Ru2Si (Pnma), Si vacancy (VSi) by RPBE + dilute-defect thermodynamics (remark: the same calculation in r2SCAN missed its lab check on diffusion in compounds) → apparent activation energy of defect formation at 300 °C in the perfectly stoichiometric compound 2.60 eV, apparent defect formation energy at 300 °C, 0.2 at.% excess Ru 1.93 eV, apparent defect formation energy at 300 °C, 0.2 at.% excess Si 3.27 eV
a-HfO2 (6.7 OH/nm²), reaction MoCl5 → MoCl4* + Cl* at a full inhibitor layer of aniline (bound by aniline + OH* → C6H6N* + H2O; 4.2 per nm²), 1.19 nm² cell by r2SCAN+rVV10 (remark: an unconfirmed saddle; one patch of a glass that a learned potential made) → TS bond length of the reacting Mo–O pair 2.80 Å, TS bond length of the reacting Cl–Hf pair 4.32 Å, TS bond length of the reacting Mo–Cl pair 2.50 Å
tantalum carbide (Fm-3m), vacancy-mediated Cu diffusion, on Ta's site, paired with a vacancy of Ta by r2SCAN → QB(Cu, TS) from Bader charge analysis 0.50 e, transition-state copper magnetic moment 0.0 μ_B, defect relaxation volume in the saddle-point configuration 4.5 Å^3, minimum Cu-C distance at the transition state 1.96 Å
one W atom on free-standing monolayer h-BN with a divacancy by RPBE on r2SCAN+rVV10 geometries (remark: not checked against measurements; assumes that the spin changes freely; leaving the opening costs more) → permeation barrier across the sheet, referenced to the landing site 0.94 eV
V_O filled by one H in amorphous In-Zn-O, In:Zn = 2:1 by DD-PBE0 (remark: a learned potential made the glass; not checked against measurements) → σ over sites of the H insertion energy per atom, from H2 gas into the vacancy, empty charge state 0, filled charge state +1, EF = CBM 0.47 eV, σ over sites of the H insertion energy per atom, from H2 gas into the vacancy, empty charge state +2, filled charge state +1, EF = CBM 0.51 eV
gas-phase reaction Al(CH3O)I2 → AlI2 + CH3O by a collision-limit estimate on ωB97M(2)//PBE0-D3(BJ) with Lindemann falloff (remark: not checked against measurements) → log10(k_max / s⁻¹) at 300 °C in 100 Pa N2, with k_max an upper bound on the rate constant -23.2
β-Si3N4(0001) with 6.0 OH and 6.0 NH per nm², carrying the product of Ru(dmbd)(CO)3 → Ru(dmbd)(CO)2* + CO, reaction Ru(dmbd)(CO)2* + H2 → RuH(CO)2(dmbd·H)*, 1.50 nm² cell, gas at 10 Pa by transition-state theory on r2SCAN+rVV10 (remark: not checked against measurements; a lower path may exist; the product can fall back, so it assumes a further step that takes 1 s; the saddle may be that of another motion; the slab has a lower form) → log10(r_net / s⁻¹) per site at 150 °C, competing reactions neglected -5.1, log10(r_net / s⁻¹) per site at 250 °C, competing reactions neglected -6.0, log10(r_net / s⁻¹) per site at 350 °C, competing reactions neglected -6.7, log10(r_net / s⁻¹) per site at 450 °C, competing reactions neglected -7.2
4H-silicon carbide, Fe interstitial (Fe_i), in its lowest form at each charge by HSE06 (remark: not checked against measurements) → relaxation volume in charge state 0 9.6 Å^3, slope of the defect formation energy versus biaxial strain in the (001) plane (tensile positive) for charge state 0 -273 meV/%, ∂E_form/∂ε for [100] uniaxial loading with free lateral relaxation, tensile strain positive, charge 0 -108 meV/%
reaction Hacac* → acac* + H* on Al/Co-terminated CoAl(110), Hacac: acetylacetone (enol), acac: acetylacetonate by RPBE//rev-vdW-DF2 (remark: the reactant is unbound in this method, so this means little) → forward activation barrier from the adsorbed reactant 0.28 eV
the reaction dmap* → CH3N(CH3)CH2C(CH3)O* + H* on Ni-terminated δ-Ni2Si(100) (axes b < a < c), dmap: 1-dimethylamino-2-propoxide by harmonic transition-state theory on RPBE//rev-vdW-DF2 → log10 of the forward rate constant in s⁻¹ at 200 °C 2.0, log10 of the forward rate constant in s⁻¹ at 300 °C 4.0, log10 of the forward rate constant in s⁻¹ at 400 °C 5.4, common logarithm of the rate constant of the back reaction in s⁻¹ per site, at 300 °C and unit coverages 5.8
SiH2Cl adsorbed on Si-terminated tetragonal WSi2(112) by RPBE//rev-vdW-DF2 (remark: the same calculation in rev-vdW-DF2 missed its lab check) → formation energy w.r.t. SiH4(g) + HCl(g) + H2(g) -1.20 eV
bare Mo(110), S atom (bonded to 3 O and C) of intact adsorbed MeSO3H, coverage 0.89 per nm² by r2SCAN ΔSCF on r2SCAN+rVV10 geometries (remark: its lab check passed, but had no case like this; at best metastable, as a reacted form is lower) → S 2p3/2 core-level binding energy relative to EF (calibrated against one experimental peak) 169.55 eV